Computed values

formula; system; functional; remark; forward activation barrier from the adsorbed reactant [eV]
O-transfer step from adsorbed CCHCHCHCO to the Ni(111) surface, CCHCHCHCO* → CCHCHCHC* + O*; -; optB88-vdW//rev-vdW-DF2; the same calculation in rev-vdW-DF2 missed its lab check; 0.76
surface reaction Ru(cyclo[CCHCHCHCHCH])(chd)(ads) → Ru(chd)(ads) + cyclo[CCHCHCHCHCH](ads) on Ru(0001); chd: 1,3-cyclohexadiene; optB88-vdW//rev-vdW-DF2; the same calculation in rev-vdW-DF2 missed its lab check; 0.53